Ca2Ir3AuGe4 (P-4m2), neutral Ge vacancy (V_Ge) (site 2 of 3), 40-atom cell, chemical potentials of the pure elements
functional: LDA
remark: doubtful: it includes the strain energy of another functional's geometry
energy of formation: 2.40 eV

Hf4Ru7Si6 (Im-3m), neutral Ru vacancy (V_Ru) (6-fold site), 34-atom cell, chemical potentials of the pure elements
functional: LAK
remark: doubtful: it includes the strain energy of another functional's geometry
energy of formation: 5.08 eV